## C-type Y2O3, Ge-Ge pair (Ge_Y–Ge_Y), charge +1, spin 1/2, on the Y site with 6 O at a mean 2.28 Å and the Y site with 6 O at a mean 2.28 Å, about C1 symmetry, nucleus: O with 3 Y at 2.17 to 2.23 Å, 2.6 Å from the atom with the most spin
HSE06 hybrid DFT results
remark: this charge is never the stable one
¹⁷O isotropic hyperfine coupling constant: -43.2 MHz
anisotropic ¹⁷O hyperfine coupling constant b (A∥ = a + 2b): -10.4 MHz
oxygen-17 quadrupole coupling constant (QCC): -1.97 MHz
asymmetry parameter η: 0.12
site spin magnetisation (Voronoi-cell integration): 0.079 electrons
site-projected net spin of s character (PAW sphere): 0.005 electrons

## hydroxyl-covered wurtzite-type ZnO(0001) bearing 5.6 bridge-bonded OH groups per square nanometer, C atom (in C8H21N2Sn; bonded to 3 C and Sn) of the adsorbed product of the step O-H* + Sn(tBu)(NMe2)3 → O-Sn(tBu)(NMe2)2* + HNMe2, 0.92 nm⁻² coverage
r2SCAN ΔSCF on r2SCAN+rVV10 geometries results
remark: its lab check passed, but had no case like this; the slab has an unscreened polarization field; the slab's own field lowers the top's lines by roughly 0.2 eV against the substrate's; the product may have lower forms
C 1s binding energy (referenced to the vacuum level of the adsorbate-free surface, calibrated to one measured line): 287.89 eV

## MgO (No. 225), Ni at the Mg position, charge -1, spin 1/2, about D2h symmetry, nucleus: O with 5 Mg at 1.99 to 2.09 Å and 1 Ni at 2.23 Å, 2.23 Å from the atom with the most spin, mean of 2 alike
r2SCAN on HSE06 geometries results
oxygen-17 quadrupole coupling constant (QCC): -0.30 MHz
site spin magnetisation (Voronoi-cell integration): 0.008 electrons

## the reaction Ir(CH2CHCHCH2)(Cp)* → Ir(cyclo[CCHCHCHCH])(CH2CHCHCH2)* + H* on Ir(111) precovered with 5.6 NH per nm², 1.61 nm² cell
harmonic transition-state theory on RPBE//rev-vdW-DF2 results
remark: the layer has a lower arrangement that the search missed; counts from the reactant's rearranged layer; the top may be too high, as its layer is in a higher form than the reactant's; the search may have missed a lower arrangement of the layer; any barrier to entering the layer is left out; may be too fast, as any rise to the separated fragments isn't counted
log10 of the unblocked reaction probability per gas-surface encounter at 300 °C (no blocking by the layer): -16.3

## a shorted capacitor of tetragonal (P4mm) PbZr0.5Ti0.5O3 (001) between Ru(0001) electrodes, 11 cation planes thick, ending in PbO, ordered alloy, hcp Ru strained to fit the film, single domain
PBEsol on r2SCAN+rVV10 geometries results
remark: the same calculation in r2SCAN+rVV10 missed its lab check; an interface reacted; includes any change in the interface's bonding
n-type SBH difference between polarization states (away from minus toward the electrode): -0.57 eV

## Br/Ge(100)-(2×1) with Br-Ge-Ge-Br dimers, etch step (*Ge)2GeBr2 → the surface without it + GeBr2(g) (GeBr2 leaving; once the site has reacted with 1 Br2), supercell cross-section 1.28 nm²
r2SCAN+rVV10 results
remark: includes the strain of a crowded layer; its k-points omit Γ, so the gap may be too wide; one ligand starts as a bridge to another atom
computed pre-reaction bandgap of the thin slab with surface states: 1.06 eV

## (101)-oriented α-cristobalite SiO2 with a single-silanol surface concentration of 4.9 × 10¹⁴ cm⁻², surface O atom (bonded to Si, and to W of the adsorbate; 0.4 Å below the adsorbate-free surface's top heavy atom) beside the adsorbed product of the step O-W(NtBu)2(NMe2)* + O3 → O-W(NtBu)2(NMeCH2-OOOH)* (earlier: W(NtBu)2(NMe2)2 binds at O-H and loses NMe2 as HNMe2), 0.61 nm⁻² coverage
HSE06 ΔSCF on r2SCAN+rVV10 geometries results
remark: its lab check passed, but had no case like this; the product may have lower forms
O 1s binding energy (referenced to the vacuum level of the adsorbate-free surface, calibrated to one measured line): 537.12 eV
binding energy offset of the oxygen 1s photoemission peak from the substrate's own peak: -0.83 eV

## the aqueous cleavage of the Si-O bond of Si(OH)3-OB(OH)3⁻ (a cluster model of borosilicate glass) by F⁻ with NH4⁺, 3 further explicit waters, etchant at 1 mol/L, its parts already together, associative path
ωB97M-V/C-PCM//B3LYP-D4 results
remark: this method missed its lab check; the change with temperature is unreliable
log10 of the Eyring rate constant per bond (s⁻¹) at 80 °C and 1 M preassociated etchant: 5.3

## m-HfO2, Nb-F pair (Nb_Hf–F_i), charge -1, spin 1/2, about C1 symmetry, nucleus: F with 2 Hf at 2.14 to 2.25 Å, 4 O at 2.26 to 2.46 Å and 1 Nb at 2.50 Å, part of the defect, 2.5 Å from the atom with the most spin
PBEsol on HSE06 geometries results
site spin magnetisation (Voronoi-cell integration): 0.013 electrons

## unsupported (001) nanosheet comprising 3 cationic layers of orthorhombic Pca21-ZrO2, polar axis along c, clean surfaces
r2SCAN on r2SCAN+rVV10 geometries results
remark: not checked against measurements; it may have no barrier to the lower form; only metastable
vacuum-level shift on going from the negatively to the positively polarised face: -2.26 eV

## ZrHfO4 (No. 7), N in an interstitial position, total magnetic moment 0 μB for q = -1 and 1 μB for q = -2
DD-r2SCAN results
remark: one charge is never the lowest (negative U)
double acceptor level (−/2−) above E_v: 4.47 eV
double acceptor level (−/2−) below E_c: 1.86 eV

## a-In-Zn-O (cation ratio In:Zn = 1:3), Zn atom (bonded to 4 O; 3.66 Å from the defect) (the lower in coupling of 2 such) at interstitial H (charge +1; as a hydroxyl; nearest metals Zn at 2.3 Å, Zn at 2.4 Å, Zn at 2.5 Å, Zn at 2.8 Å and In at 3.3 Å)
LAK on r2SCAN geometries results
remark: such values missed their lab check; a learned potential made the glass; includes a lasting rearrangement of the glass
⁶⁷Zn quadrupole coupling C_Q (eQV_zz/h): -26.8 MHz

## β-Ga2O3, Be-C pair (Be_Ga–C_O), charge +1, at a 4-fold site of Ga, 4-fold site of Ga and a 3-fold site of O, C1 symmetry, local vibrational mode: the 3rd highest of 3, shared by the defect's Be and C
r2SCAN meta-GGA results
remark: its lab check passed, but had no case like this
change in harmonic wavenumber when the defect's carbon-12 atom is replaced by carbon-13: -8.1 cm^-1
¹⁶O → ¹⁸O isotope shift of the harmonic frequency for an O atom 1.55 Å from the defect Be atom: -6.7 cm^-1

## amorphous InGaZnO_x (In/Ga/Zn molar ratio 2/1/3), O atom (bonded to 2 In and 1 Ga; 2.82 Å from the defect) at an O vacancy holding two H (charge 0; as two H on metals; the missing O was bonded to 2 In and 2 Zn; nearest metals In at 2.2 Å, In at 2.2 Å, Zn at 2.4 Å, Zn at 3.1 Å and Zn at 3.1 Å)
LAK on r2SCAN geometries results
remark: such values missed their lab check; a learned potential made the glass
¹⁷O quadrupolar coupling constant C_Q: 3.47 MHz

## clean, distorted cubic TaN(100) surface, Zr atom (bonded to 3 N and 5 C, and to N of the surface) of intact adsorbed ZrCp(NMe2)3, 0.65 nm⁻² coverage
r2SCAN ΔSCF on r2SCAN+rVV10 geometries results
remark: not checked against measurements; the thin slab distorts; the surface is metastable, as it has a lower form; the slab is probably too thin, so it may be 0.4 eV off; less sure for a transition metal in a compound
core-level Zr 3d5/2 binding-energy shift (relative to Zr bonded to 3 N and 5 C in gaseous ZrCp(NMe2)3, after adding the adsorbate-free surface's work function): -1.64 eV
initial-state part of the Zr 3d5/2 shift (relative to Zr bonded to 3 N and 5 C in gaseous ZrCp(NMe2)3, after adding the adsorbate-free surface's work function): 1.63 eV
final-state (screening) part of the Zr 3d5/2 shift (relative to Zr bonded to 3 N and 5 C in gaseous ZrCp(NMe2)3, after adding the adsorbate-free surface's work function): -3.27 eV

## hydroxylated bixbyite In2O3(111), with 3.4 bridging OH per nm², reaction O-In(acac)2* + H2O → O-In(OH)(acac)* + Hacac (co-reactant's ligand exchange; following O-H* + In(acac)3 → O-In(acac)2* + Hacac; the grafted In is bonded to one O and one OH of the surface), 1.78 nm² cell
r2SCAN+rVV10 results
interatomic distance of the newly created In-O bond in the reaction product: 2.05 Å